First-principles data

With DFT (PBEsol), we obtain for the (023) surface of Hf4AlC2 (space group Cmcm) a work function of 3.72 eV.

Calculations on the (100) surface of Cd2PbAs4 (space group Pnma) with r2SCAN meta-GGA yield a work function of 4.74 eV.

With r2SCAN+rVV10, we obtain for the (10-11) Ag4Sn3Se8 surface (space group R-3m) a work function of 4.86 eV.

Calculations on the (201) Ag5Au2Al surface (space group Pbam) with r2SCAN meta-GGA yield a work function of 4.64 eV.

Calculations on the (111) KAg2Te2 surface (space group P21/m) with r2SCAN+rVV10 yield a work function of 4.72 eV.

With r2SCAN meta-GGA, we obtain for the (110) B2 ZrCo surface a work function of 3.91 eV.

Calculations on the (101) surface of TiPd5Ge (space group P4/mmm) with r2SCAN meta-GGA yield a work function of 4.49 eV.

With r2SCAN meta-GGA, we obtain for the (110) Hf3Cu4 surface (space group I4/mmm) a work function of 4.30 eV.

Calculations on the (011) surface of FeRh4Si2 (space group Pnma) with r2SCAN meta-GGA yield a work function of 4.76 eV.

Calculations on the (111) L12 TiIr3 surface with r2SCAN meta-GGA yield a work function of 5.01 eV.

With r2SCAN meta-GGA, we obtain for the (110) Pd2AuHg surface (space group Fm-3m) a work function of 4.82 eV.

Calculations on the (210) Sc2SbS surface (space group Pnma) with r2SCAN meta-GGA yield a work function of 3.55 eV.

With r2SCAN meta-GGA, we obtain for the (10-10) Ta2CuGa3 surface (space group P63/mmc) a work function of 4.53 eV.

With r2SCAN meta-GGA, we obtain for the (133) surface of Mg2Cu (space group Fddd) a work function of 3.82 eV.

With r2SCAN meta-GGA, we obtain for the (20-21) ScCuSi surface (space group P-62m) a work function of 4.05 eV.

With DFT-LDA, we obtain for the (221) PrSn3 surface (space group Pm-3m) a work function of 3.97 eV.

With r2SCAN meta-GGA, we obtain for the (10-17) surface of Ti2Mo2C3 (space group R-3m) a work function of 4.19 eV.

Calculations on the (112) Ag8Zn2Ga surface (space group C2/m) with r2SCAN meta-GGA yield a work function of 4.56 eV.

With r2SCAN meta-GGA, we obtain for the (103) tetragonal Mo2B surface (space group I4/mcm) a work function of 4.36 eV.

Calculations on the (20-1) Ni7PtSi8 surface (space group P-1) (without spin polarization) with r2SCAN meta-GGA yield a work function of 4.97 eV.

Calculations on the (311) surface of Y5Ru2 (space group C2/c) with r2SCAN meta-GGA yield a work function of 2.70 eV.

With r2SCAN meta-GGA, we obtain for the (121) surface of CaPd5Ge2 (space group Immm) a work function of 4.39 eV.

Calculations on the (011) Hf3AuN surface (space group Cmcm) with r2SCAN meta-GGA yield a work function of 3.73 eV.

With DFT (PBEsol), we obtain for the (100) TaGe surface (space group P213) a work function of 4.22 eV.

With r2SCAN meta-GGA, we obtain for the (211) Zr3Ge2 surface (space group P4/mbm) a work function of 3.73 eV.

Calculations on the (103) LaNi2Ga5 surface (space group Immm) (without spin polarization) with r2SCAN meta-GGA yield a work function of 4.13 eV.

With r2SCAN meta-GGA, we obtain for the (001) Sc2ZrN surface (space group Immm) a work function of 3.27 eV.

Calculations on the (211) AgAl8 surface (space group I4/mmm) with r2SCAN meta-GGA yield a work function of 4.18 eV.

With DFT (PBEsol), we obtain for the (110) LaZn3Si surface (space group I4mm) a work function of 3.71 eV.

Calculations on the (103) Zr2Si surface (space group I4/mcm) with r2SCAN+rVV10 yield a work function of 3.68 eV.

Calculations on the (011) surface of Ba3Au4Sb4 (space group Immm) with r2SCAN+rVV10 yield a work function of 2.62 eV.

Calculations on the (110) Zr2CdAl surface (space group P4/mmm) with r2SCAN meta-GGA yield a work function of 3.73 eV.